## hexagonal Zr5Ge3O (P63/mcm, no. 193)
rMS-RPBEl results
average DOS within approximately ±0.4 eV of the Fermi level: 0.426 states/eV per atom

## ZrMoN2 (R-3)
HSE06 results
average DOS within approximately ±0.4 eV of the Fermi level: 0.217 states/eV per atom

## rhombohedral Au2Cu3 (R-3m, no. 166)
r2SCAN+rVV10 results
ΔEf: 0.07 eV atom⁻¹

## monoclinic In3Al2NP4 (Cm, no. 8), neutral point defect In_{i}, 30-atom simulation cell, with respect to the elemental phases
r2SCAN results
formation enthalpy: 3.49 eV

## orthorhombic Sr5BiAs2 (Fmmm, no. 69), point defect Ni_{As}, site fraction 1/8
r2SCAN+rVV10 results
remark: doubtful: it includes the strain energy of another functional's geometry
energy of substitution: 3.43 eV

## Sr2NiO3Cl, (100) thin film, ca. 8 Å thick
PBEsol results
lattice constant a: 3.790 Å
b-axis length: 14.49 Å
mean distance to the closest neighbouring atom: 2.188 Å
height difference Δz between the highest and lowest atoms: 6.313 Å

## ε-Ti2N, (101)-oriented surface, 10.2 Å thick
r2SCAN results
calculated VBM–CBM gap: 0.00 eV

## tetragonal TlAlSe2 (I4/mcm, no. 140)
PBEsol+D3 results
ΔEf: -0.77 eV atom⁻¹